Within PBEsol, the (11-20) GaInAsSb surface (#156) (8.6-Å-thick slab) is found to have a surface energy σ of 0.47 J/m2.

the (110) HfTiGe2Si2 surface (#22) (8.6-Å-thick slab) was studied in PBEsol, where its surface energy σ equals 2.15 J/m2.